{"formula": "Au₃Hf₂", "sg": "P4/nmm", "xc": "hybrid DFT (HSE06)", "DOS near EF (about ±0.2 eV) [states/eV per atom]": 0.221}
{"formula": "AlCuLu", "sg": "P6₃/mmc", "xc": "BEEF-vdW", "DOS near EF (about ±0.2 eV) [states/eV per atom]": 0.586}
{"formula": "AgInZr", "sg": "P6₃/mmc", "xc": "DFT (r2SCAN)", "DOS near EF (about ±0.2 eV) [states/eV per atom]": 0.744, "direction-averaged Drude plasma frequency [eV]": 4.453, "ωp (basal plane) [eV]": 2.740, "ωp ∥ c [eV]": 6.669, "directionally averaged resistivity–mean free path product [10⁻¹⁶ Ω m²]": 11.89, "basal-plane ρλ [10⁻¹⁶ Ω m²]": 31.08}
{"formula": "LaS₃Sc₂", "sg": "P3̄m1", "xc": "WC+SOC", "DOS near EF (about ±0.2 eV) [states/eV per atom]": 0.537}
{"formula": "AsB₄N₂P", "sg": "Pm", "xc": "AM05", "DOS near EF (about ±0.2 eV) [states/eV per atom]": 0.038}
{"formula": "GaIrMg", "sg": "I4mm", "case": "+2% (001) biaxial strain", "xc": "DFT (LDA)", "DOS near EF (about ±0.2 eV) [states/eV per atom]": 0.480, "mean Fermi speed [10⁵ m/s]": 3.597, "strain energy [meV per atom]": 7.039, "mean in-plane stress σ∥ (positive = tensile) [GPa]": 3.557}
{"formula": "Rh₃Ru", "sg": "P6₃/mmc", "xc": "rSCAN", "DOS near EF (about ±0.2 eV) [states/eV per atom]": 1.381}
{"formula": "Al₂AuNb", "sg": "P4/mmm", "case": "-1% (100) biaxial strain", "xc": "DFT (r2SCAN)", "DOS near EF (about ±0.2 eV) [states/eV per atom]": 0.311, "mean Fermi speed [10⁵ m/s]": 5.215, "strain energy [meV per atom]": 2.490, "mean in-plane stress σ∥ (positive = tensile) [GPa]": -2.501}
{"formula": "MoSi₂", "sg": "P4/mmm", "xc": "hybrid DFT (HSE06)", "DOS near EF (about ±0.2 eV) [states/eV per atom]": 0.291, "mean Fermi speed [10⁵ m/s]": 4.113}
{"formula": "CrFe₄", "sg": "I4/mmm", "xc": "DFT (r2SCAN)", "remark": "doubtful", "DOS near EF (about ±0.2 eV) [states/eV per atom]": 0.644, "spin polarisation near the Fermi level [%]": -16.45, "largest on-site spin moment [Bohr magnetons]": 2.769}
{"formula": "InAl3N3As", "sg": "R3m", "xc": "PBEsol+D3(BJ)", "DOS near EF (about ±0.2 eV) [states/eV per atom]": 0.142}
{"formula": "LaNi₂OP", "sg": "Cmcm", "xc": "hybrid DFT (HSE06)", "DOS near EF (about ±0.2 eV) [states/eV per atom]": 0.292}
{"formula": "Hf₂Sn", "sg": "I4/mcm", "case": "at the lattice parameters of Hf₂Ge", "xc": "DFT-PBEsol", "DOS near EF (about ±0.2 eV) [states/eV per atom]": 0.322, "direction-averaged Drude plasma frequency [eV]": 3.640, "ωp (basal plane) [eV]": 2.943, "ωp ∥ c [eV]": 4.735, "directionally averaged resistivity–mean free path product [10⁻¹⁶ Ω m²]": 22.48, "basal-plane ρλ [10⁻¹⁶ Ω m²]": 31.53}
{"formula": "Hf4ZnCu", "sg": "P4/mmm", "xc": "hybrid DFT (HSE06)", "DOS near EF (about ±0.2 eV) [states/eV per atom]": 0.428}
{"formula": "Al₂RhRu₂Ta", "sg": "P4mm", "xc": "DFT (r2SCAN)", "DOS near EF (about ±0.2 eV) [states/eV per atom]": 0.412, "direction-averaged Drude plasma frequency [eV]": 2.994, "ωp (basal plane) [eV]": 3.404, "ωp ∥ c [eV]": 1.928, "directionally averaged resistivity–mean free path product [10⁻¹⁶ Ω m²]": 21.27, "basal-plane ρλ [10⁻¹⁶ Ω m²]": 15.40}
{"formula": "AgCuZr₂", "sg": "P4mm", "xc": "rVV10", "DOS near EF (about ±0.2 eV) [states/eV per atom]": 0.592, "mean Fermi speed [10⁵ m/s]": 4.654}
{"formula": "S₂Sc₃Se₂", "sg": "C2/m", "xc": "MS-PBEl", "DOS near EF (about ±0.2 eV) [states/eV per atom]": 0.284}
{"formula": "HfIr₂Sc₂", "sg": "P3̄m1", "case": "+2.25% uniaxial strain parallel to [112̄0]", "xc": "BLYP", "DOS near EF (about ±0.2 eV) [states/eV per atom]": 0.624, "strain energy [meV per atom]": 3.622, "tension-positive uniaxial stress [GPa]": 2.535}
{"formula": "Ti4InAlC2", "sg": "P-6m2", "xc": "DFT (LDA)", "DOS near EF (about ±0.2 eV) [states/eV per atom]": 0.326}
{"formula": "NbCu2Pt", "sg": "P4/mmm", "case": "on the lattice of NbRu2Pt", "xc": "PBEsol+SOC", "DOS near EF (about ±0.2 eV) [states/eV per atom]": 1.457, "mean Fermi speed [10⁵ m/s]": 2.227}
{"formula": "Ca₂GaInN₂", "sg": "P4mm", "case": "under 6 GPa pressure", "xc": "AM05", "DOS near EF (about ±0.2 eV) [states/eV per atom]": 0.136}
{"formula": "B₄TiY", "sg": "P6/mmm", "case": "at the lattice parameters of YZrB₄", "xc": "DFT (LDA)", "DOS near EF (about ±0.2 eV) [states/eV per atom]": 0.278}
{"formula": "IrRu", "sg": "P4/nmm", "case": "at the lattice parameters of RuNi", "xc": "DFT (r2SCAN)", "DOS near EF (about ±0.2 eV) [states/eV per atom]": 0.719, "mean Fermi speed [10⁵ m/s]": 7.645, "direction-averaged Drude plasma frequency [eV]": 11.00, "ωp (basal plane) [eV]": 11.43, "ωp ∥ c [eV]": 10.09, "directionally averaged resistivity–mean free path product [10⁻¹⁶ Ω m²]": 3.791}
{"formula": "Ir₅Mn", "sg": "Cmmm", "xc": "r²SCAN+SOC", "DOS near EF (about ±0.2 eV) [states/eV per atom]": 0.829, "largest on-site spin moment [Bohr magnetons]": 3.438, "maximum absolute site-resolved orbital moment m_orb [Bohr magnetons]": 0.108}